Computed values

bare W-terminated (0001) WC, tetrakis(dimethylamido)hafnium adsorbed on a full inhibitor layer of (dimethylamino)trimethylsilane (bound by SiMe3(NMe2) → SiC4H12N* + CH3*; 1.1 per nm²), 0.88 nm² of surface per supercell | r²SCAN+rVV10 (remark: not checked against measurements) | non-dissociative adsorption energy (negative if bound) -1.02 eV
pristine Ir(111), bis(ethylcyclopentadienyl)ruthenium adsorbed on a full inhibitor layer of (dimethylamino)trimethylsilane (bound by SiMe3(NMe2) → SiC5H14N* + ½ H2; 1.9 per nm²), less one molecule per cell,, 1.59 nm² of surface per supercell | optB88-vdW//r²SCAN+rVV10 (remark: not checked against measurements) | non-dissociative adsorption energy (negative if bound) -1.44 eV
TiN(111), with a full layer of NH in the places of the next N, tricarbonyl(trimethylenemethane)ruthenium adsorbed, 0.93 nm² cell | rev-vdW-DF2//r²SCAN+rVV10 (remark: not checked against measurements) | non-dissociative adsorption energy (negative if bound) -0.42 eV
pristine Cu(111), (benzene)(1,3-cyclohexadiene)ruthenium adsorbed on a full inhibitor layer of butanethiol (bound by BuSH → C4H9S* + ½ H2; 6.1 per nm²), 1.48 nm² of surface per supercell | rev-vdW-DF2//r²SCAN+rVV10 (remark: not checked against measurements) | non-dissociative adsorption energy (negative if bound) -0.35 eV
OH-terminated amorphous HfO<sub>2</sub> (6.7 OH nm⁻²), HfCl4 adsorbed on a full inhibitor layer of pivalic acid (bound by tBuCOOH + OH* → C5H9O2* + H2O; 3.3 per nm²), 1.19 nm² of surface per supercell | rev-vdW-DF2//r²SCAN+rVV10 (remark: not checked against measurements; it binds more strongly between the inhibitors; one patch of a glass that a learned potential made) | non-dissociative adsorption energy (negative if bound) -0.36 eV
bare Ru(0001), tetrakis(dimethylamido)hafnium adsorbed on a full inhibitor layer of pentanenitrile (bound by BuCN → C5H8N* + ½ H2; 2.5 per nm²), less one molecule per cell,, 1.57 nm² cell | r²SCAN+rVV10 (remark: not checked against measurements) | non-dissociative adsorption energy (negative if bound) -2.06 eV
pristine W(110), MoCl5 adsorbed on a full inhibitor layer of CF3C2H4SH (bound by CF3C2H4SH → C3H4SF3* + ½ H2; 6.1 per nm²), 1.48 nm² of surface per supercell | r²SCAN+rVV10 (remark: not checked against measurements) | non-dissociative adsorption energy (negative if bound) -0.39 eV
OH-terminated amorphous Al<sub>2</sub>O<sub>3</sub> (7.2 OH nm⁻²), (cyclopentadienyl)indium adsorbed on a full inhibitor layer of aniline (bound by aniline + OH* → C6H6N* + H2O; 4.5 per nm²), less one molecule per cell,, 1.11 nm² of surface per supercell | ωB97M-V//r²SCAN+rVV10 (remark: not checked against measurements; one patch of a glass that a learned potential made; the slab has a lower form) | non-dissociative adsorption energy (negative if bound) -0.49 eV
amorphous SiO2 with 4.1 OH per nm², tricarbonyl(trimethylenemethane)ruthenium adsorbed on a full inhibitor layer of benzoic acid (bound by PhCOOH + OH* → C7H5O2* + H2O; 3.4 per nm²), less one molecule per cell,, 1.45 nm² cell | ωB97M-V//r²SCAN+rVV10 (remark: not checked against measurements; one patch of a glass that a learned potential made; the slab has a lower form) | non-dissociative adsorption energy (negative if bound) -0.89 eV
Si(100)-(2×1), with one Cl on each dimer atom, methoxo(methyl)bis(methylcyclopentadienyl)hafnium adsorbed, 1.18 nm² cell | HSE06-D3(BJ)//r²SCAN+rVV10 (remark: not checked against measurements) | non-dissociative adsorption energy (negative if bound) -0.69 eV
wurtzite CoO(0001) with 5.7 bridging OH per nm² (a model of cobalt's native oxide), tricarbonyl(trimethylenemethane)ruthenium adsorbed on a full inhibitor layer of aniline (bound by aniline + OH* → C6H6N* + H2O; 3.6 per nm²), 1.40 nm² cell | r²SCAN+rVV10 (remark: not checked against measurements) | non-dissociative adsorption energy (negative if bound) -0.69 eV
a-Si<sub>3</sub>N<sub>4</sub> with 4.3 NH<sub>2</sub>/nm² and 4.3 NH/nm², bis(ethylcyclopentadienyl)ruthenium adsorbed on a full inhibitor layer of octylphosphonic acid (bound by OctPO3H2 + NH2* → PC8H18O3* + NH3; 4.3 per nm²), less one molecule per cell,, 1.16 nm² of surface per supercell | HSE06-D3(BJ)//r²SCAN+rVV10 (remark: not checked against measurements; one patch of a glass that a learned potential made; the reference layer relaxed to a lower form; the slab has a lower form) | non-dissociative adsorption energy (negative if bound) -0.62 eV
Mo(110), with half a layer of O in threefold hollows (2×1), MoO2Cl2 adsorbed on a full inhibitor layer of (dimethylamino)trimethylsilane (bound by SiMe3(NMe2) → SiC3H9* + C2H6N*; 1.1 per nm²), 1.82 nm² cell | r²SCAN+rVV10 (remark: not checked against measurements; the inhibitors move aside, over an unknown barrier) | non-dissociative adsorption energy (negative if bound) -2.44 eV